Computed values

At the PET-MAD-S 1.6 (machine-learned potential) level, ScPb<sub>2</sub>VO<sub>6</sub> in #38 shows a lowest optical phonon frequency at Γ (imaginary shown as negative) of 49.39 cm⁻¹. According to DFT (r2SCAN), a sheet of SnSeTe has a lowest optical phonon frequency at Γ (imaginary shown as negative) of -53.85 cm⁻¹.